DFT results

Compound & Space group & Theory & Remark & Result \\
\hline
MgGeSnS3 & P3m1 & EV93 & doubtful & ⟨ε_∞⟩ 12.66; direction-averaged n(0) 3.559 \\
Au₃NbS₃Te & R3m & PBEsol & doubtful & ⟨ε_∞⟩ 8.654; direction-averaged n(0) 2.942 \\
LaY₃O₆ & Cm & r2SCAN & - & ⟨ε_∞⟩ 4.216; direction-averaged n(0) 2.053 \\
Mg3AlGaS6 & R3m & r²SCAN+D4 & doubtful & ⟨ε_∞⟩ 5.323; direction-averaged n(0) 2.307 \\
SrPbTeO₆ & P312 & LDA & - & ⟨ε_∞⟩ 3.898; direction-averaged n(0) 1.974; optical anisotropy Δn (n_e − n_o) -0.280 \\
Mg₂Zn₃O₅ & R3m & PBEsol & doubtful & ⟨ε_∞⟩ 4.144; direction-averaged n(0) 2.036 \\
K₂SnTeO₆ & R3 & LDA & - & ⟨ε_∞⟩ 3.175; direction-averaged n(0) 1.782; optical anisotropy Δn (n_e − n_o) -0.166 \\
CaSnSeO₆ & P312 & AM05 & - & ⟨ε_∞⟩ 3.632; direction-averaged n(0) 1.906; optical anisotropy Δn (n_e − n_o) -0.195 \\
YGaO₂Se & P4mm & PBEsol & doubtful & ⟨ε_∞⟩ 5.691; direction-averaged n(0) 2.386 \\
CaHN & I4mm & PBEsol & - & ⟨ε_∞⟩ 4.677; direction-averaged n(0) 2.163; optical anisotropy Δn (n_e − n_o) -0.044 \\
RbAuSe₂O₈ & P1̄ & r2SCAN & - & ⟨ε_∞⟩ 3.216; direction-averaged n(0) 1.793 \\
Ga2Al4P3As3 & P3m1 & PBEsol & doubtful & ⟨ε_∞⟩ 9.764; direction-averaged n(0) 3.125 \\
Tl₂SBr₂Cl₄ & I4/mmm & PBEsol & - & ⟨ε_∞⟩ 5.796; direction-averaged n(0) 2.408 \\
Ag2GaBSSe3 & P1 & r2SCAN & - & ⟨ε_∞⟩ 7.631; direction-averaged n(0) 2.763 \\
NaInO2 & I-42d & r2SCAN & - & ⟨ε_∞⟩ 3.444; direction-averaged n(0) 1.856 \\
SrZrF₆ & Fm3̄m & PBEsol & - & ⟨ε_∞⟩ 1.924; direction-averaged n(0) 1.387; optical anisotropy Δn (n_e − n_o) 0.000 \\